{"formula": "Nb2WSi4Ge2", "sg": "#5", "xc": "AM05", "remark": "doubtful: it includes the strain energy of another functional's geometry", "alloy formation enthalpy from the C222 parent compounds Nb2WSi6 and Nb2WGe6 [meV atom⁻¹]": 17.99}